Simulation summary

- amorphous Al2O3 surface at a coverage of 7.2 OH per nm², surface Al atom (bonded to 5 O, and to N of the adsorbate; 1.9 Å below the adsorbate-free surface's top heavy atom) beside intact adsorbed (3-aminopropyl)triethoxysilane, coverage 0.45 per nm²: r²SCAN ΔSCF on r²SCAN+rVV10 geometries (remark: its lab check passed, but had no case like this; one small patch, and a learned potential made the glass; the surface is metastable, as it has a lower form; its calibration, in a metal, may not carry over) Al 2p3/2 binding energy (referenced to the vacuum level of the adsorbate-free surface, calibrated to one measured line) 79.59 eV
- clean (111) surface of aluminum, surface Al atom (bonded to 6 Al, and to N of the adsorbate; 0.7 Å above the adsorbate-free surface's top heavy atom) beside intact adsorbed SiMe2(NMe2)2, coverage 0.91 per nm²: r²SCAN ΔSCF on r²SCAN+rVV10 geometries (remark: its lab check passed, but had no case like this) Al 2p3/2 BE (vs. EF, one-point calibration to experiment) 73.13 eV, Al 2p3/2 chemical shift referenced to the substrate's own Al 2p3/2 line 0.48 eV, initial-state contribution to the Al 2p3/2 core-level shift relative to the substrate peak 0.56 eV, Al 2p3/2 core-level shift from the substrate line (final-state part only) -0.08 eV